At the r²SCAN with HSE06 band edges level, a lanthanum-for-barium substitution in MgSrBaSi2O7 in #4 (in the growth limit that most favours this defect) (remark: further charges may be stable) shows a formation energy in the +1 charge state with the Fermi level at the valence band maximum of -3.98 eV.
At the r²SCAN+rVV10 with HSE06 band edges level, Pnma LaBO3(101) on a Fd-3m C(100) substrate (remark: this method missed its lab check) shows a valence band discontinuity ΔEv (positive if higher in LaBO3) of -1.80 eV and a conduction band discontinuity ΔEc (positive if higher in LaBO3) of -0.37 eV.
According to r²SCAN+SOC, PdCoSc2 in #123 has an orbital moment μL of Sc for spins parallel to the a axis of -0.006 Bohr magnetons.
According to r²SCAN+rVV10, Ta(110)/LiAlO2(100) (remark: this method failed a lab check: a work of adhesion's change between two substrates) has a work of separation (WoS) of 1.64 J/m^2 and a Wad (capped at 2γ_metal) of 1.64 J/m^2.
At the r²SCAN+SOC level, holes in Ruddlesden–Popper Ti2Nd2O5S2 (remark: The undoped crystal's own electrons and holes change the coefficient by 10 μV/K or more up to 10¹⁸ per cm³ at 900 K, and the second set's often at heavier doping and lower temperature too. Those values hang on the gap, and on giving electrons and holes the same relaxation time. r2SCAN usually makes a gap too narrow. In the DFT code and without spin-orbit coupling, HSE06 gives these bands a gap of 2.03 eV) shows a maximum S²σ/τ at 600 K for abs(S) ≥ 100 μV/K of 15 ×10¹⁰ W/(m K² s).
According to r2SCAN, LaCa3 in #129 has an EFG tensor eigenvalue Vzz for La of 1.04 ×10²¹ V/m², a La-site field-gradient asymmetry parameter of 0.43, a La quadrupolar coupling magnitude of 5.16 MHz and a position of the highest-frequency peak in the lanthanum NQR spectrum of 1.09 MHz.
At the r²SCAN+rVV10 shifted to the HSE06 gap level, ZrRb2Br8 in #12 shows an Abbe's number of 9.0.
At the r²SCAN+rVV10 level, Cd2TeSe in P3m1 shows a single-axis rms displacement u_rms (Cd, 0 K) of 0.049 Å, a single-axis rms displacement u_rms (Te, 0 K) of 0.044 Å and a single-axis rms displacement u_rms (Se, 0 K) of 0.047 Å.
At the r2SCAN level, V4AuGeN2 in P-6m2 shows an EFG tensor eigenvalue Vzz for Au of -23.4 ×10²¹ V/m², an Au-site field-gradient asymmetry parameter of 0.00, an Au quadrupolar coupling magnitude of 310 MHz and a position of the highest-frequency peak in the gold NQR spectrum of 155 MHz.
At the r²SCAN+rVV10 level, AuTlS in #51 shows an EFG tensor eigenvalue Vzz for Au of -52.1 ×10²¹ V/m², an Au-site field-gradient asymmetry parameter of 0.05, an Au quadrupolar coupling magnitude of 690 MHz and a position of the highest-frequency peak in the gold NQR spectrum of 345 MHz.
At the r²SCAN+SOC level, Gd2TeSe2 in #71 shows a m_orb(Gd) for M ∥ [0 1 −0.13] of 0.019 Bohr magnetons and an orbital moment μL of Gd for spins parallel to the a axis of 0.018 Bohr magnetons.
According to r2SCAN, Ga on Zr's site next to Ga on Zr's site in monoclinic ZrO2 in P21/c has a metastable (-/0) thermodynamic transition level above the valence band edge of 1.10 eV and a metastable (2-/-) thermodynamic transition level above the valence band edge of 0.44 eV.
At the HSE06+SOC level, holes in Ca3SbAs in #59 shows a Seebeck coefficient at 300 K and a carrier concentration of 1e+21 cm⁻³ of 17 μV K⁻¹.
At the r2SCAN level, ZnPt2Rh in #123 shows an EFG tensor eigenvalue Vzz for Pt of 7.09 ×10²¹ V/m² and a Pt-site field-gradient asymmetry parameter of 0.00.
At the r²SCAN+SOC level, Pd5CrSe in #123 shows an orbital moment of Cr for c-axis magnetisation of 0.031 Bohr magnetons and an orbital moment μL of Cr for spins parallel to the a axis of 0.024 Bohr magnetons.
At the r2SCAN level, Zn4CdSe5 in #119 shows a single-axis rms displacement u_rms (Cd, 298 K) of 0.132 Å, a single-axis rms displacement u_rms (Zn, 298 K) of 0.118 Å and a single-axis rms displacement u_rms (Se, 298 K) of 0.104 Å.